1. ordered Sc0.5Al0.5N (R3m, no. 160), under uniaxial strain of +1.6% in the [1-100] direction, other dimensions fixed: DFT-LDA (remark: doubtful: the k-points may have missed a band edge, or a crossing of bands) mean electron mass 1.72 m_e
2. cubic BAs (F-43m), +4.5% uniaxial strain along [111]: SCAN mean electron mass 0.32 m_e
3. rorisite (CaClF), (001) in-plane biaxial strain of -1.5%: optB88-vdW mean electron mass 0.80 m_e
4. C2SiZr (R3m, no. 160): DFT (r2SCAN) mean electron mass 0.52 m_e
5. ordered Ge0.25Si0.75 (P3m1, no. 156), under uniaxial strain of -1.5% in the [0001] direction, other dimensions fixed: DFT (r2SCAN) mean electron mass 0.27 m_e
6. ordered Cd0.5Zn0.5Te (P-4m2, no. 115): DFT (PBEsol) mean electron mass 0.07 m_e
7. AlAs (aluminum arsenide): PBEsol+D3 mean electron mass 0.30 m_e; vs experimental value: electron mass 0.71 m_e (density-of-states, X minimum)
8. GaAlBP3 (P3m1): DFT (PBEsol) mean electron mass 0.39 m_e
9. K2PdC2 (P-3m1), +1.5% uniaxial strain along [0001]: DFT (PBEsol) mean electron mass 0.39 m_e
10. antifluorite lithium oxide, (001) in-plane biaxial strain of -1%: DFT (PBE) (remark: doubtful) mean electron mass 0.56 m_e
11. ordered In0.5Al0.5P0.5As0.5 (Pmm2, no. 25), (001) in-plane biaxial strain of -0.5%: RPBE mean electron mass 0.08 m_e
12. Na3As-type lithium phosphide: DFT (r2SCAN) mean electron mass 0.31 m_e